At the mBEEF level, Zn3CoLa [Pm-3m, no. 221] (under 15 GPa) shows a theoretical band gap E_g of 0.00 eV.
At the r2SCAN+rVV10 level, AlMn3B4 [Pmmm, no. 47] shows a total magnetic moment per atom of 0.84 μB/atom.
At the rVV10 level, C14H12F12I2N2 [P-1, no. 2] (under 6 GPa) (remark: without LO-TO splitting) shows a highest Γ-point phonon frequency of 3133 cm⁻¹.
At the PBEsol+DMFT level, VZn2Se4 [I-4, no. 82] (biaxially strained by +2.4% in the (001) plane) shows a largest lasting magnetic moment of any d shell in the paramagnetic regime of 1.168 μ_B, a max. instantaneous d moment of 2.017 μ_B and a quasiparticle mass enhancement of 2.262.
At the DFT (PBEsol) level, Bi2UY [P4/mmm, no. 123] shows a formation enthalpy of -0.29 eV/atom.
At the r2SCAN meta-GGA level, ordered Hf2.5Zr0.5C2N [C2/m, no. 12] shows a formation enthalpy of -1.50 eV/atom.
At the rev-vdW-DF2 level, VSSe [Cm, no. 8] shows a total magnetic moment per atom of 0.25 μB/atom.
According to r2SCAN+rVV10, Hg2PdIn2Cl8 [C2/m, no. 12] has a crystal density of 5.006 g/cm^3, a nearest-neighbor distance averaged over all atoms of 2.447 angstrom, a unit cell dimension a of 11.28 angstrom, a unit-cell parameter b of 6.626 angstrom, a c-axis length of 9.566 angstrom and a lattice angle β of the conventional cell of 108.7 °.